Simulation summary

compound & symmetry & theory & result \\
\hline
triclinic C$_{20}$H$_{24}$F$_{6}$N$_{6}$O$_{2}$Si & P$\bar{1}$ & r2SCAN+rVV10 shifted to the HSE06 gap & refractive index at long wavelengths 1.78; electronic permittivity 3.17; refractive index at 589 nm 1.85; birefringence at long wavelengths 0.492; birefringence at 589 nm 0.591; Abbe number 14 \\
monoclinic MoInAgO$_{5}$ & C2/c & r2SCAN shifted to the HSE06 gap & refractive index at long wavelengths 2.04; electronic permittivity 4.16; refractive index at 589 nm 2.11; birefringence at long wavelengths 0.096; birefringence at 589 nm 0.115; Abbe number 20 \\
monoclinic AmSbO$_{4}$ & P2$_{1}$/c & r2SCAN shifted to the HSE06 gap & refractive index at long wavelengths 2.07; electronic permittivity 4.30; refractive index at 589 nm 2.18; birefringence at long wavelengths 0.040; birefringence at 589 nm 0.068; onset of direct absorption at 1 per μm 2.41 eV \\
TaCl2F2 & Immm & r2SCAN+rVV10 shifted to the HSE06 gap & refractive index at long wavelengths 1.97; electronic permittivity 3.88; refractive index at 589 nm 2.05; birefringence at long wavelengths 0.471; birefringence at 589 nm 0.590; Abbe number 16 \\
Mn2(CO3)3 & P-1 & r2SCAN+U shifted to the HSE06 gap & refractive index at long wavelengths 1.79; electronic permittivity 3.20; refractive index at 589 nm 1.94; birefringence at long wavelengths 0.311; birefringence at 589 nm 0.490; onset of direct absorption at 1 per μm 2.61 eV \\
tetragonal NaRb$_{5}$O$_{2}$Se & P4/mmm & r2SCAN+rVV10 shifted to the HSE06 gap & refractive index at long wavelengths 1.77; electronic permittivity 3.15; refractive index at 589 nm 1.99; birefringence at long wavelengths 0.000; birefringence at 589 nm 0.141; onset of direct absorption at 1 per μm 1.80 eV \\
monoclinic Mo$_{2}$Fe$_{2}$MgO$_{8}$Cl$_{2}$ & C2/m & r2SCAN+U shifted to the HSE06 gap & refractive index at long wavelengths 1.95; electronic permittivity 3.80; refractive index at 589 nm 2.02; birefringence at long wavelengths 0.074; birefringence at 589 nm 0.098; Abbe number 15 \\
monoclinic BaSiP$_{2}$ & C2/c & r2SCAN+rVV10 shifted to the HSE06 gap & refractive index at long wavelengths 2.86; electronic permittivity 8.21; refractive index at 589 nm 3.21; birefringence at long wavelengths 0.026; birefringence at 589 nm 0.036; onset of direct absorption at 1 per μm 2.19 eV \\